DFT results

Compound & Symmetry & Case & Theory & Mean density of states in a window of roughly ±0.2 eV centred on E_F [states/eV per atom] \\
\hline
AuGeAs2 & C2/m & pressurized to 20 GPa & HISS+SOC & 0.257 \\